DFT results

Br-covered Si(001)-2×1, neutral In atom on Si's site, 2.36 nm² cell | r2SCAN+rVV10 | mean length of the In atom's bonds to the host (in the sixth atomic layer): 2.53 Å | mean length of the In atom's bonds to the host (in the ninth atomic layer): 2.53 Å | mean length of the In atom's bonds to the host (in the top atomic layer, without that site's Br): 2.56 Å